Computed values

r2SCAN+rVV10 gives a palladium adatom on tungsten (110) a dTS(ad–W), shortest, lowest-barrier hop of 2.50 Å, a saddle-point height over the outermost atom of the clean surface, lowest-energy hopping path of 2.05 Å, a Bader partial charge at the lowest-barrier hop's transition state of -0.47 e and a Hirshfeld spin moment (absolute value) of the diffusing adatom at the top of the lowest hopping barrier of 0.00 Bohr magnetons.